Formula; Space group; System; Functional; Remark; Result
(0001) surface of ruthenium with every fcc hollow occupied by one hydrogen atom; -; "surface Ru atom (bonded to 4 H and 9 Ru, and to Si of the adsorbate; 0.3 Å above the adsorbate-free surface's top heavy atom; one of 2 alike) beside intact adsorbed SiH2(NEt2)2, adsorbate coverage of 0.63 per nm²"; r2SCAN on r2SCAN+rVV10 geometries; at best metastable, as a reacted form is lower; "net Bader charge of the ruthenium atom in the ground state 0.04 e; q_Bader(Ru) with the core hole (hole charge included) -0.26 e"
TiSi; Pnma; vacancy-mediated Ru diffusion, replacing titanium, paired with a titanium vacancy, with b < c < a; r2SCAN meta-GGA; -; "ruthenium Bader net charge in the minimum-energy state -0.58 e; μ(Ru) in the lowest-energy state 0 μ_B; relaxation volume Ω_rel of the lowest-energy state -6.5 Å3; minimum Ru-Si distance in the ground state 2.47 Å"
ZrSi₂; Cmcm; Si-site Ru, lowest-energy inequivalent site; r2SCAN meta-GGA; -; "net Bader charge of ruthenium -0.82 e; atomic magnetic moment of ruthenium 0 μ_B; trace of the relaxation volume tensor 1.4 Å3; shortest Ru-Si interatomic distance 2.53 Å; shortest Ru-Zr interatomic distance 2.83 Å"